Computed values

Task: estimate the r²SCAN on r²SCAN+rVV10 geometries result for a surface W atom (bonded to H and 10 W; level with the adsorbate-free surface's top heavy atom; one of 2 alike) beside the adsorbed product of the step SiH4 → SiH3* + H* on adsorbate-free W(110) (coverage 0.88 per nm²) (remark: the product may have lower forms).
Answer: net Bader charge of the tungsten atom in the ground state 0.13 e and q_Bader(W) with the core hole (hole charge included) -0.45 e

Task: estimate the r²SCAN result for O on Se's site next to O on Se's site in 2H-WSe2 (space group P63/mmc) (2H polytype, at the measured lattice, charge 0, atom: W with 2 O at 2.07 Å and 4 Se at 2.53 to 2.54 Å, 2.1 Å from the defect).
Answer: net Bader charge on W in the ground state 1.45 e and defect-induced change in the Bader charge on tungsten 0.35 e

Task: estimate the r²SCAN result for the nitrogen-hydrogen pair (N_S–H_i) in 2H-tungsten disulphide (space group P6_3/mmc) (2H polytype, at the measured lattice, charge 0, atom: W with 1 N at 2.10 Å and 5 S at 2.40 to 2.41 Å, 2.1 Å from the defect).
Answer: net Bader charge on W in the ground state 1.49 e and defect-induced change in the Bader charge on tungsten 0.11 e